optB88-vdW run on cubic MnCo [Pm-3m], (110) biaxial strain, ε = +3.6% finished: volume = 12 Å³ per atom
r2SCAN+SOC run on Pb3Si2 [R-3m] finished: density of states within about 0.2 eV of the Fermi level = 0.141 states/eV per atom
HSE06 run on Sn3C2Ge [Imm2] finished: density of states within about 0.2 eV of the Fermi level = 0.020 states/eV per atom
PBEsol run on tetragonal Ta4NiAl [I422] (remark: without LO-TO splitting) finished: top optical phonon = 419 cm⁻¹
HSE06 run on cubic Mo3Rh [Fm-3m] finished: volume = 15 Å³ per atom
PBEsol run on orthorhombic ordered In0.25Al0.75As0.25Sb0.75 [Amm2] finished: lowest optical phonon at the zone centre (negative if imaginary) = 42.75 cm⁻¹, mean lattice thermal conductivity at 300 K = 17.46 W/(m K), mean lattice thermal conductivity at 300 K with a single isotope of each element = 17.63 W/(m K)
WC run on cubic TiAuIn [F-43m] finished: hole mass (harmonic mean over directions) = 0.973 m_e, shear modulus (Hill average) = 41.53 GPa, Young's modulus (Hill average) = 111.5 GPa, elastic constant C11 = 159.7 GPa, elastic constant C12 = 96.33 GPa
LDA run on orthorhombic Ta3Al5 [Cmmm] (remark: doubtful: it includes the strain energy of another functional's geometry) finished: energy of formation = -0.2 eV per atom
r2SCAN run on tetragonal ordered Hg0.2Zn0.8S [I-4m2] finished: static permittivity = 12
SevenNet-l3i5 (machine-learned potential) run on tetragonal ZrVBi [I4/mmm], with the lattice vectors of ZrVSb finished: lowest optical phonon at the zone centre (negative if imaginary) = 81.87 cm⁻¹
BEEF-vdW run on α′-Ag3In [Pm-3m], +0.5% uniaxial strain along [111] finished: density of states within about 0.2 eV of the Fermi level = 0.324 states/eV per atom, mean Fermi velocity = 11.75 10⁵ m/s
r2SCAN+D3(BJ)-ATM run on tetragonal ordered Hf0.5Ti0.5Au [P4mm], (001) biaxial strain, ε_∥ = -2.25%, ε_⊥ = 0 finished: density of states within about 0.2 eV of the Fermi level = 0.463 states/eV per atom, mean Fermi velocity = 4.777 10⁵ m/s, energy relative to the unstrained cell = 20.84 meV/atom, mean in-plane stress, positive in tension = -8.722 GPa